Q: What does MACE-MPA-0 (machine-learned potential) give for TaNi (No. 129)?
A: The volume is 14.5 Å^3/atom.